First-principles data

[LDA] GaBiO4 in Cmmm, +4.5% shear strain between [100] and [001]: strain-induced change in total energy = 4.566 meV/atom, shear stress τ = 2.781 GPa